## missing O atom at the (010) 180° domain wall of ferroelectric orthorhombic HfO2 (space group Pca2₁), with the tetragonal pattern kept and the polar layers in register, at +1% biaxial strain across the polar axis, charge +2, defect at (0.25, 0.75, 0.25) of the non-polar parent's cell, 3-fold O site, one defect per 53 Å² of wall
HSE06 on r²SCAN+rVV10 geometries results
remark: not checked against measurements; uncorrected for its images' field, which can attract the wall
absolute energy difference between the two domains: 0.022 eV

## an interstitial O at the 180° domain wall on (100) in polar orthorhombic (Pca21) Hf0.5Zr0.5O2, with the tetragonal pattern reversed and the polar layers in register, cations ordered in planes that alternate along c, charge -2, defect at (0, 0, 0.5) of the non-polar parent's cell, one defect per 51 Å² of wall
LDA on r²SCAN+rVV10 geometries results
remark: not checked against measurements; uncorrected for its images' field, which can attract the wall
absolute energy difference between the two domains: 0.006 eV